{"formula": "w-AlN:B with B at 8.33% of cation sites", "case": "film orientation (0001), -1% biaxial strain, single quasi-random Al44B4N48 supercell, mono-domain", "xc": "PBEsol", "remark": "the same calculation in r2SCAN+rVV10 missed its lab check", "effective piezoelectric coefficient d33,f of a clamped film along the film normal [pm/V]": 3.27}